DFT results

Calculations on a (010)-oriented BeHgZnTe3 surface [Cm, monoclinic] (film 6.4 angstroms in thickness) with PW91 yield a computed band gap of 1.57 eV.